crystal & space group & method & remark & result \\
\hline
orthorhombic ScCuIn & Pmma & r2SCAN & - & reflectance (λ = 450 nm) 49 %; reflectance (λ = 550 nm) 54 %; reflectance (λ = 633 nm) 57 %; reflectance (λ = 650 nm) 59 % \\
BaSrAuIn & Amm2 & r2SCAN & - & volume per atom 35.5 A^3/atom \\
triclinic C₁₄H₃₂MgN₁₀O₁₆ & P1̄ & r²SCAN+rVV10 & - & avg. Bader charge (Mg) 1.78 e; avg. Bader charge (C) 1.03 e; avg. Bader charge (O) -1.21 e; avg. Bader charge (N) -1.11 e; avg. Bader charge (H) 0.44 e \\
trigonal ordered Sr₀.₅Ca₀.₅PdGa & P3̄m1 & r2SCAN & - & density of states at the Fermi energy 0.60 per eV per atom \\
monoclinic CrSiO₃ & C2/c & r²SCAN+U & - & theoretical direct band gap deformation potential ∂Eg,dir/∂ln V 5.88 eV; slope of ln(magnetic moment) vs. ln(volume) 0.06; hydrostatic bulk modulus 82.5 GPa \\
tetragonal LaTl₂Sn & P4/mmm & r2SCAN & - & C_abs/V of a small sphere in water (400–700 nm) 17 μm²/μm³; C_abs/V of a small sphere in water (700–1350 nm) 3.4 μm²/μm³ \\
trigonal YAl₂Si₂ & P3̄m1 & r2SCAN & - & wavelength of the dip in R(λ) 610 nm; reflectance at the dip 44 % \\
triclinic C₇H₁₈Br₂N₄OPdS & P1̄ & r²SCAN+rVV10 & - & effective electron mass at 5° to the c direction 7.5 m_0; me* at 7° from a 8.9 m_0 \\
K4Sb3 & Cmcm & r²SCAN+rVV10 & - & density of states at the Fermi energy 0.24 per eV per atom \\
RuPd & P4/nmm & r2SCAN & - & occupation n_4d per Ru atom 7.1; normalized first moment of the occupied Ru 4d projected density of states about EF -3.15 eV; occupation n_4d per Pd atom 9.2; normalized first moment of the occupied Pd 4d projected density of states about EF -3.00 eV \\
Pt12ZnSn3 & P4/mmm & r2SCAN & - & density of states at the Fermi energy 0.47 per eV per atom \\
triclinic C₂₂H₂₄N₂O₁₈ & P1̄ & HSE06 & - & theoretical energy gap 4.15 eV \\
orthorhombic TmPdGa₂ & Cmcm & r2SCAN & - & L* 78; CIELAB a* (+ red, − green) -1; colour coordinate b* 4; chroma C* 4 \\
ScZr2Co3 & P4/mmm & r2SCAN & - & Drude plasma frequency 4.10 eV; RMS Fermi velocity 4.94 ×10⁵ m/s; figure of merit ρ0λ 15.2 ×10⁻¹⁶ Ω m²; smallest intraband plasma frequency 3.65 eV; largest intraband plasma frequency 4.30 eV; ρλ product along the best axis 14.0 ×10⁻¹⁶ Ω m² \\
tetragonal CoNi₂Ga₄ & I4/mmm & r2SCAN & - & local magnetic moment on Co 1.07 μB; local magnetic moment on Ni 0.07 μB \\
monoclinic GeSbSe & C2/m & r²SCAN+rVV10 & - & volume per atom 28.3 A^3/atom \\
TlBiTe2 & R-3m & HSE06 & - & theoretical minimum direct band gap 0.67 eV; bandgap calculated with spin–orbit coupling (SOC) 0.00 eV \\
orthorhombic NH₄(H₂O₂)F & Pnma & r²SCAN+rVV10 shifted to the HSE06 gap & - & long-wavelength limit of the optical refractive index n∞ 1.45; optical dielectric constant 2.10; refractive index at a wavelength of 589 nm 1.46; static electronic birefringence 0.097; birefringence Δn at 589 nm 0.100; Abbe coefficient 91 \\
monoclinic CsCaMnCl₆ & C2 & r²SCAN+U+rVV10 shifted to the HSE06 gap & - & theoretical offset of the absorption onset above the band gap 0.05 eV; lowest photon energy with direct absorption coefficient α_dir ≥ 10 μm⁻¹ 2.70 eV; 589 nm absorption coefficient due to k-conserving transitions 2.3 per μm; ideal solar cell efficiency for a 0.5 μm thick absorber with direct absorption only 10.8 % \\
hexagonal Fe₇C₃ & P6₃mc & r2SCAN & metallic, and in good metals electrons carry most of the heat & ratio of bulk modulus to shear modulus 2.51; longitudinal sound velocity 6.95 km s⁻¹; vt 3.55 km s⁻¹; Debye-averaged speed of sound 3.97 km s⁻¹; Debye temperature TD 566 K; minimum phonon thermal conductivity 1.8 W m⁻¹ K⁻¹ \\
tetragonal MnNi₁₂Zn₃ & P4/mmm & r2SCAN & - & volume per atom 11.0 A^3/atom \\
hexagonal KAcTe₂ & P6₃/mmc & r²SCAN+rVV10 & - & ab-plane hole mass 1.8 m_0; mh* (∥ c) 0.42 m_0 \\
orthorhombic CsLa₂CuSeS₃ & Cmcm & HSE06 & - & theoretical energy gap 1.85 eV \\
rhombohedral BaP₂TeO₈ & R32 & r2SCAN & - & conduction-band density-of-states effective mass 5.2 m_0; effective density of states at the conduction band edge at 300 K 3e+20 per cm³; energy difference between the first and second conduction bands 0.00 eV; valence-band hole effective mass 7.7 m_0; hole DOS effective mass 14 m_0; effective density of states for holes at T = 300 K 1.3e+21 per cm³ \\